Simulation summary

Within DFT-HSE06, KRbCO₃ (space group C2/c, no. 15) is found to have a computed E_g^dir of 5.73 eV and a computed band gap with SOC of 5.73 eV.